With r²SCAN+rVV10, we obtain for a neutral Sr-on-Na antisite defect (site 1 of 2) in rhombohedral sodium strontium tin chloride Na2SrSnCl6 (#146) (30 atoms/cell) a net spin magnetization integrated over the cell of 1 μ_B and a largest atomic spin magnetic moment of 0.388 μ_B.
With r2SCAN meta-GGA, we obtain for the (010) surface of monoclinic In3BAs2Sb2 (#8) (d_slab = 6.3 Å) a mean distance to the closest neighbouring atom of 2.400 angstrom, a film thickness (nucleus to nucleus) of 4.891 angstrom and a separation of the closest pair of atoms of 2.007 angstrom.
With r²SCAN+rVV10, we obtain for the (110) surface of beta-Co2As2O7 (C2/m) (5.0 Å film) a net spin moment of 0.55 μ_B/atom.
Calculations on a Ga substitutional on Si in tetragonal WCoGe2Si2 (#123) (25% Ga substitution) with vdW-DF-cx yield a mean density of states in a window of roughly ±0.4 eV centred on EF of 0.296 states/eV per atom.
With DFT (PBEsol), we obtain for trigonal Cd6SSe5 (#157) a single-crystal elastic constant C44 of 13.09 GPa, a ν_VRH of 0.370, a polycrystalline P-wave velocity of 3.663 km s⁻¹, a polycrystalline transverse sound velocity of 1.663 km s⁻¹ and an elastic-constant Debye temperature TD of 184.6 K.
Calculations on a neutral missing Cd atom (site 3 of 5) in trigonal Cd5ZnSTe5 (#156) (36 atoms/cell) with DFT (PBEsol) (remark: doubtful) yield a net spin magnetization integrated over the cell of 0.409 μ_B and a largest atomic spin magnetic moment of 0.062 μ_B.
With TM, we obtain for tetragonal Mn2Ru4SbAs (#123) a net spin moment of 1.00 μ_B/atom.
With HSE06+D3(BJ), we obtain for a sheet of Mo5S3Se7 (Cm) (2 layers) a calculated lowest direct bandgap of 1.900 eV and a hole effective mass (harmonic mean over directions) of 1.135 m₀.
With HSE06 hybrid DFT, we obtain for a substitutional As impurity in a sheet of P (1 out of 48) a substitution energy E_sub of 0.12 eV.
Calculations on the neutral As self-interstitial in rhombohedral CuGeAsTe (#160) (28-atom supercell, referenced to the pure elements) with r²SCAN+SOC (remark: doubtful: it includes the strain energy of another functional's geometry) yield a defect formation energy of 2.03 eV.
Calculations on monoclinic intermetallic MoRuNi (#11) with DFT (PBEsol) (remark: without LO-TO splitting) yield a highest-frequency Γ mode without LO–TO splitting of 262 cm^-1.
With r2SCAN meta-GGA, we obtain for a neutral Si-on-Mn antisite defect in tetragonal yttrium manganese vanadium silicide YMnVSi2 (#119) (25 atoms/cell) (remark: doubtful) a mean density of states in a window of roughly ±0.4 eV centred on EF of 0.448 states/eV per atom, a spin polarisation of the electronic states near the Fermi level of -12.43 %, a net spin magnetization integrated over the cell of 2.862 μ_B and a largest atomic spin magnetic moment of 3.227 μ_B.
Calculations on the (11-20) surface of trigonal Hg2Zn2SeTe3 (#156) (d_slab = 8.7 Å) with HSEsol yield a calculated bandgap energy of 1.80 eV.
Calculations on the (100) surface of tetragonal Ba2InO3Cl (#129) (d_slab = 8.4 Å) with vdW-DF (remark: doubtful: it includes the strain energy of another functional's geometry) yield a surface energy σ of 0.74 J/m2.
With DFT (PBEsol), we obtain for a Pd substitutional on Ag in tetragonal calcium silver oxide CaAg2O4 (#88) (1 out of 8) a net spin magnetization integrated over the cell of 1 μ_B and a largest atomic spin magnetic moment of 0.395 μ_B.
With TM, we obtain for a neutral missing As atom in monoclinic Sc4SiAsS2 (#10) (32 atoms/cell) a mean density of states in a window of roughly ±0.4 eV centred on EF of 0.344 states/eV per atom.
With HSE06 hybrid DFT, we obtain for the (010) surface of monoclinic titanium vanadium sulfide TiVS3 (#11) (d_slab = 9.7 Å) (remark: doubtful: it includes the strain energy of another functional's geometry) a surface energy σ of 0.64 J/m2.
Calculations on RuCuO4 (P21/c) with SevenNet-0 (machine-learned potential) (remark: without LO-TO splitting) yield a highest-frequency Γ mode without LO–TO splitting of 640 cm^-1.
Calculations on a Cl substitutional on O (3-fold site) in rhombohedral Mg3ZnSi2O8 (#166) (1 out of 16) with HSE06 hybrid DFT yield a calculated largest spacing between adjacent energy levels near the Fermi level of 4.592 eV and a calculated occupied-unoccupied gap of 0.000 eV.
Calculations on the (110) surface of tetragonal intermetallic Mn2CoAl (#99) (d_slab = 8.0 Å) with PBEsol+DMFT yield a maximum PM-phase persistent d-shell moment of 3.698 μ_B and a max. d-shell μ_inst of 3.826 μ_B.
Calculations on the (100) surface of tetragonal Mg5STe4 (#119) (d_slab = 6.7 Å) with HSE06 hybrid DFT (remark: doubtful: the cells may differ in a second way, such as a distortion that only some of them made, so their differences needn't come from the stated change) yield an electron affinity χ of 3.07 eV.
With r²SCAN-L, we obtain for Se substituting for Te in Zr6AlTe2 (P31m) (1 in 6) (remark: doubtful: it includes the strain energy of another functional's geometry) a substitution energy E_sub of -0.44 eV.
With rVV10, we obtain for Ti2ZrMoSe6S2 (C2) an average volume per atom of 22.5 Å³/atom.
Calculations on the (110) surface of cubic barium nickel antimonide BaNiSb (#198) (d_slab = 9.7 Å) with HSEsol yield a calculated bandgap energy of 0.00 eV.